Simulation summary

* amorphous InGaZnO4 (cooled at 3 K/ps), nearest metal to an H on metal at an O vacancy holding two H (charge +2): LAK on r²SCAN geometries (remark: such values missed their lab check; a learned potential made the glass; some sites include a lasting rearrangement of the glass) magnitude of the ⁷¹Ga quadrupole coupling constant C_Q, averaged over 5 sites where the metal is Ga 14.9 MHz, minimum magnitude of C_Q(⁷¹Ga) over 5 such Ga sites 7.6 MHz, max abs(C_Q) of ⁷¹Ga for 5 sites with Ga as that atom 24.4 MHz, standard deviation (1σ) of the magnitude of the ⁷¹Ga quadrupolar coupling constant C_Q over 5 sites where that atom is Ga 6.0 MHz